First-principles data

Crystal & Symmetry & Theory & Result \\
\hline
CrCu$_{5}$Ga$_{2}$ & P4/mmm, no. 123 & DFT-r2SCAN & mean Bader effective charge Q$_{B}$ of Cr 0.71 e; mean Bader effective charge Q$_{B}$ of Cu -0.17 e; mean Bader effective charge Q$_{B}$ of Ga 0.08 e \\
Pt$_{12}$In$_{3}$Sb & P4/mmm, no. 123 & DFT-r2SCAN & V/N 16.3 Å³ per atom \\